According to r2SCAN+rVV10, monoclinic ordered Sr0.75Ca0.25TiO3(11-3) in C2 has a surface energy of 1.44 J/m2.
According to r²SCAN, thortveitite-type Lu2Si2O7(111) has a surface energy of 1.39 J/m2.
At the r²SCAN level, hexagonal YMgCd(20-21) in P-62m shows a surface energy of 1.07 J/m2.
At the r²SCAN level, rhombohedral Ta2MnAl3(11-23) in R-3m shows a surface energy of 2.23 J/m2.
According to r²SCAN, orthorhombic Sr3Ga8(010) in Immm has a surface energy of 0.86 J/m2.
According to r²SCAN, orthorhombic Zr3PbN(011) in Cmcm has a surface energy of 1.55 J/m2.
According to r²SCAN, the (-121) surface of CuNi3O6 in P-1 has a surface energy of 0.98 J/m2.
According to r²SCAN, the (20-1) surface of LaHo3S6 in P21/m has a surface energy of 0.70 J/m2.
At the r2SCAN+rVV10 level, tetragonal V5GeB2(105) in I4/mcm shows a surface energy of 3.42 J/m2.
At the r²SCAN level, tetragonal Rh3Cu(112) in I4/mmm shows a surface energy of 2.04 J/m2.
At the r2SCAN+rVV10 level, orthorhombic MgCd2Te3(132) in Imm2 shows a surface energy of 0.41 J/m2.
At the r2SCAN+U level, the (1-10) surface of Lu3CuO6 in P-1 shows a surface energy of 1.02 J/m2.